Computed values

DFT-r2SCAN predicts that a neutral In vacancy (site 3 of 5) in In5GaP6 (P3m1) (36-atom cell, from the pure elements) has a defect formation enthalpy ΔH_f of 4.6 eV. DFT-r2SCAN gives a neutral Ti-on-Nb antisite in HfNbTi3C5 (R3m) (40-atom cell, from the pure elements) a defect formation enthalpy ΔH_f of -0.7 eV.